| Crystal | Space group | Theory | Result |
|---|---|---|---|
| Rb$_{2}$ZnO$_{2}$ | #63 | r2SCAN | crystal density 4.17 g/cm^3; decomposition energy (negative if stable) 82 meV/atom; E$_{coh}$ 3.08 eV atom⁻¹ |
| RuP2S2 | Cmce | HSE06 | calculated band gap E$_{g}$ 0.86 eV |